HSE06 + SOC gives the Mg₀.₁₈₇₅Zn₀.₈₁₂₅O/ZnO heterojunction, (0001) orientation, at the in-plane lattice constant of Cd₀.₁₂₅Zn₀.₈₇₅O (remark: this method failed a lab check: barrier for holes) a barrier height for holes going from the first layer to the second layer of -0.119 eV.